Computed values

DFT (PBEsol) run on MgPb3Se4 (#166), -0.75% [1-100] uniaxial strain finished: strain-induced change in total energy = 0.281 meV/atom, stress along the uniaxial loading direction (positive for tension) = -0.435 GPa
MACE-MPA-0 (machine-learned potential) run on Fe5CoNi (R3m), +4.5% biaxial strain in the (10-10) plane (remark: doubtful: the cells may differ in a second way, such as a distortion that only some of them made, so their differences needn't come from the stated change) finished: strain-induced change in total energy = -42.60 meV/atom, average of the two in-plane principal stresses (tension taken as positive) = -1.935 GPa
SevenNet-0 (machine-learned potential) run on BiIn5Ag2Ni2 (#156), +3% (0001) biaxial strain finished: strain-induced change in total energy = 8.732 meV/atom, average of the two in-plane principal stresses (tension taken as positive) = 2.095 GPa
PET-OMAD-S (machine-learned potential) run on Sr3Sb2O8 (#166), -1% (0001) biaxial strain finished: strain-induced change in total energy = 1.080 meV/atom, average of the two in-plane principal stresses (tension taken as positive) = -1.127 GPa